DFT results

With PBEsol, we obtain for a neutral Ag vacancy in Mg5Ag2Zn in Pbam (32-atom cell) a near-Fermi-level density of states (DOS, window half-width ≈ 0.4 eV) of 0.301 states/eV per atom.